Calculated properties

[SevenNet-l3i5+D3(BJ) (machine-learned potential)] Ba2ScO3F in P4/nmm: ΔHf = -3.35 eV atom⁻¹
[PBEsol+U] PrCu2B2 in Fmmm: volume = 12.6 Å³/atom
[r2SCAN] Sr4ZrPb3O12 in P-1, +1.6% biaxial strain in the (010) plane: strain energy = 5.094 meV/atom, direction-averaged in-plane stress σip (positive for tension) = 3.445 GPa
[MS0] IrRu2 in #139, on the lattice of IrPt2: DOS near EF (about ±0.2 eV) = 0.981 states/eV per atom, average vF = 5.709 10⁵ m/s
[r2SCAN] ordered Mg0.25Cd0.25Hg0.5Te in #156: direction-averaged hole mass mh (harmonic mean) = 0.114 m_0
[PBEsol+DMFT] Ti3Cd2 in R-3m: largest screened d-shell local moment in the paramagnetic phase = 0.604 Bohr magnetons, max. instantaneous d moment = 1.812 Bohr magnetons, effective mass enhancement = 1.528
[PBEsol] RbIn2 in #74: Debye temperature from elastic constants = 149.4 K
[Hartree-Fock] Rb3NbO4 in #139: calculated electronic band gap = 8.91 eV